DFT results

With r2SCAN meta-GGA, we obtain for YSc2Ni intermetallic (Pnma) a d ln M/d ln V of 0.47 and a bulk modulus B of 62.9 GPa.
With r2SCAN meta-GGA, we obtain for NbCuZn11 intermetallic (C2/m) a plasma energy ħω_p of 4.31 eV, an RMS Fermi velocity of 6.45 ×10⁵ m/s, a resistivity–mean free path product (ρλ) of 19.3 ×10⁻¹⁶ Ω m², an ω_p,min of 3.89 eV, a largest principal plasma frequency of 4.87 eV and a figure of merit ρλ along the optimal transport axis of 15.3 ×10⁻¹⁶ Ω m².